1. Ta2Se (P4/nmm): r2SCAN+rVV10 shear modulus of elasticity 48.0 GPa, elastic modulus (E) 122 GPa, Poisson's ratio ν 0.27, theoretical density 12.9 g/cm³, bulk modulus of elasticity 66.7 GPa, universal anisotropy index A^U 2.6
2. ZnAlGe2As4 (Fmm2): DFT-r2SCAN shear modulus of elasticity 32.5 GPa, elastic modulus (E) 83.0 GPa, Poisson's ratio ν 0.28, theoretical density 4.82 g/cm³, bulk modulus of elasticity 59.2 GPa, universal anisotropy index A^U 0.72
3. Pd3Rb2S4 (Fddd): DFT-r2SCAN shear modulus of elasticity 10.8 GPa, elastic modulus (E) 28.6 GPa, Poisson's ratio ν 0.32, theoretical density 4.57 g/cm³, bulk modulus of elasticity 22.9 GPa, universal anisotropy index A^U 0.91
4. SnZnIrRu (F-43m): DFT-r2SCAN shear modulus of elasticity 98.3 GPa, elastic modulus (E) 256 GPa, Poisson's ratio ν 0.30, theoretical density 13.2 g/cm³, bulk modulus of elasticity 217 GPa, universal anisotropy index A^U 0.07
5. Y2Si9B36C (Cm): DFT-r2SCAN shear modulus of elasticity 151 GPa, elastic modulus (E) 351 GPa, Poisson's ratio ν 0.16, theoretical density 2.85 g/cm³, bulk modulus of elasticity 172 GPa, universal anisotropy index A^U 0.15
6. Sc4Co3Ga (P4/mmm): DFT-r2SCAN shear modulus of elasticity 64.8 GPa, elastic modulus (E) 158 GPa, Poisson's ratio ν 0.22, theoretical density 5.39 g/cm³, bulk modulus of elasticity 94.9 GPa, universal anisotropy index A^U 0.02
7. Ag6SbF12 (R-3): DFT-r2SCAN shear modulus of elasticity 4.4 GPa, elastic modulus (E) 12.9 GPa, Poisson's ratio ν 0.45, theoretical density 5.51 g/cm³, bulk modulus of elasticity 45.5 GPa, universal anisotropy index A^U 2.2
8. Zn23Er6 (Fm-3m): DFT-r2SCAN shear modulus of elasticity 49.9 GPa, elastic modulus (E) 126 GPa, Poisson's ratio ν 0.26, theoretical density 8.59 g/cm³, bulk modulus of elasticity 88.6 GPa, universal anisotropy index A^U 0.32